{"formula": "4H-SiC", "case": "defect pair of nitrogen incorporated on the carbon sublattice and a hydrogen interstitial defect (N_C–H_i), 4H polytype, charge +1, spin 1/2, on the quasi-cubic site of C, about Cs symmetry, nucleus: Si with 4 C at 1.88 to 1.89 Å, 3.99 Å from the atom with the most spin", "xc": "HSE", "remark": "this charge is never the stable one", "net spin within the atom's Voronoi cell [electrons]": 0.013, "site-projected net spin of s character (PAW sphere) [electrons]": 0.003, "local p-channel spin population (PAW-sphere projection) [electrons]": 0.007, "d-orbital spin population in the atom's PAW sphere [electrons]": 0.001}
{"formula": "zinc-blende InP", "sg": "F-43m", "case": "vacancy of In, charge -2, spin 1/2, about C3v symmetry, nucleus: P with 4 In at 2.56 to 2.58 Å, 4.08 Å from the atom with the most spin, mean of 3 alike", "xc": "DD-PBE0 on HSE06 geometries", "net spin within the atom's Voronoi cell [electrons]": 0.043}
{"formula": "α-quartz SiO2", "sg": "P3221", "case": "P on Si's site next to a vacancy of Si, charge 0, spin 1/2, about C1 symmetry, nucleus: Si with 4 O at 1.60 to 1.61 Å, 4.16 Å from the atom with the most spin", "xc": "DD-PBE0 on HSE06 geometries", "net spin within the atom's Voronoi cell [electrons]": 0.000}
{"formula": "monoclinic HfO2", "case": "iron interstitial defect (Fe_i), charge +3, spin 3/2, about Ci symmetry, nucleus: Hf with 7 O at 2.02 to 2.24 Å and 1 Fe at 2.59 Å, 2.59 Å from the atom with the most spin, mean of 2 alike", "xc": "DD-PBE0 on HSE06 geometries", "net spin within the atom's Voronoi cell [electrons]": -0.006}
{"formula": "zinc-blende GaP", "sg": "F-43m", "case": "vacancy of Ga, charge -2, spin 1/2, about C3v symmetry, nucleus: Ga with 4 P at 2.36 to 2.39 Å, 2.36 Å from the atom with the most spin, mean of 3 alike", "xc": "DD-PBE0 on HSE06 geometries", "net spin within the atom's Voronoi cell [electrons]": 0.011}
{"formula": "ZrHfO4", "sg": "No. 7", "case": "gallium incorporated on the hafnium sublattice (GaHf), polar orthorhombic phase, Hf and Zr in alternate (001) planes, charge 0, spin 1/2, about C1 symmetry, nucleus: Hf with 7 O at 2.02 to 2.36 Å, 2.36 Å from the atom with the most spin", "xc": "HSE", "remark": "a lower, rearranged state exists", "net spin within the atom's Voronoi cell [electrons]": -0.010, "local p-channel spin population (PAW-sphere projection) [electrons]": -0.001, "d-orbital spin population in the atom's PAW sphere [electrons]": -0.009}
{"formula": "β-Si3N4", "sg": "P63/m", "case": "Y on Si's site, charge +1, spin 1, about Cs symmetry, nucleus: Si with 4 N at 1.73 to 1.75 Å, 3.32 Å from the atom with the most spin, mean of 2 alike", "xc": "r²SCAN on HSE06 geometries", "net spin within the atom's Voronoi cell [electrons]": 0.001}
{"formula": "diamond cubic Si", "sg": "No. 227", "case": "defect pair of germanium at a substitutional site and nitrogen at a substitutional site (GeSi–NSi), charge 0, spin 1/2, about C3v symmetry, nucleus: Ge with 3 Si at 2.37 Å, part of the defect and with the most spin", "xc": "DD-PBE0 on HSE06 geometries", "remark": "sensitive to the k-mesh", "net spin within the atom's Voronoi cell [electrons]": 0.452}
{"formula": "zinc blende SiGe", "sg": "No. 216", "case": "defect pair of boron incorporated on the silicon sublattice and a vacancy on the silicon sublattice (BSi–VSi), an ordered alloy, charge 0, spin 1/2, about Cs symmetry, nucleus: Si with 4 Ge at 2.40 to 2.41 Å, 6.11 Å from the atom with the most spin, mean of 2 alike", "xc": "HSE", "net spin within the atom's Voronoi cell [electrons]": 0.018, "site-projected net spin of s character (PAW sphere) [electrons]": 0.001, "local p-channel spin population (PAW-sphere projection) [electrons]": 0.007}
{"formula": "ZnGaInO4", "sg": "No. 10", "case": "iron incorporated on the gallium sublattice (FeGa), Ga and Zn ordered in rows, charge +1, spin 2, about Cs symmetry, nucleus: In with 6 O at 2.13 to 2.33 Å, 3.66 Å from the atom with the most spin, mean of 2 alike", "xc": "DD-PBE0 on HSE06 geometries", "net spin within the atom's Voronoi cell [electrons]": 0.003}
{"formula": "sinoite (Si2N2O)", "case": "defect pair of carbon incorporated on the nitrogen sublattice and carbon incorporated on the nitrogen sublattice (CN–CN), charge +1, spin 1/2, about C1 symmetry, nucleus: Si with 1 O at 1.59 Å, 1 N at 1.70 Å and 2 C at 1.82 to 1.84 Å, 1.82 Å from the atom with the most spin", "xc": "r²SCAN on HSE06 geometries", "remark": "this charge is never the stable one", "net spin within the atom's Voronoi cell [electrons]": 0.018}
{"formula": "hexagonal La2O3", "case": "vacancy on the oxygen sublattice (VO), charge -2, spin 1, on the O site with 4 La at a mean 2.39 Å, about C3v symmetry, nucleus: La with 7 O at 2.36 to 2.78 Å, 5.43 Å from the atom with the most spin, mean of 3 alike", "xc": "r²SCAN on HSE06 geometries", "net spin within the atom's Voronoi cell [electrons]": 0.031}
{"formula": "monoclinic ZrO2", "case": "zirconium self-interstitial (Zr_i), charge -1, spin 1/2, about C1 symmetry, nucleus: Zr with 7 O at 2.14 to 2.31 Å and 1 Zr at 2.67 Å, with the most spin", "xc": "PBEsol on HSE06 geometries", "net spin within the atom's Voronoi cell [electrons]": 0.218}
{"formula": "monoclinic Ga2O3", "case": "defect pair of fluorine incorporated on the oxygen sublattice and nitrogen incorporated on the oxygen sublattice (FO–NO), charge +1, spin 1/2, on the O site with 3 Ga at a mean 1.91 Å and the O site with 3 Ga at a mean 1.87 Å, about C1 symmetry, nucleus: Ga with 1 N at 1.93 Å and 4 O at 1.94 to 2.08 Å, 1.93 Å from the atom with the most spin", "xc": "HSE", "net spin within the atom's Voronoi cell [electrons]": -0.004, "site-projected net spin of s character (PAW sphere) [electrons]": -0.007, "local p-channel spin population (PAW-sphere projection) [electrons]": -0.008, "d-orbital spin population in the atom's PAW sphere [electrons]": 0.005}